Calculated properties

Compound & Case & Method & Remark & Initial-state oxygen 1s core-electron binding energy minus its mean value in the film without defects [eV] & Initial-state O 1s core-level binding energy shift relative to the same atom in the defect-free structure [eV] \\
\hline
amorphous InGaZnO4 cooled from the melt at 270 K/ps & O atom (bonded to 3 Ga; 2.22 Å from the defect) at an O vacancy holding one H (charge -1; as H on metal; the missing O was bonded to 2 In and 2 Ga; nearest metals Ga at 1.8 Å, Ga at 2.3 Å, In at 2.5 Å, Zn at 3.4 Å and In at 3.5 Å) & r2SCAN meta-GGA & not checked against measurements; a learned potential made the glass; the structure isn't a minimum in HSE06; it may ionize in a larger cell; metals trap two of the electrons, and in HSE06 such forms are almost never as stable as charge +1; includes a lasting rearrangement of the glass; without the cell's charged background, about 0.2 eV higher per unit of positive charge; with the core hole its sign may differ & 0.12 & 0.32 \\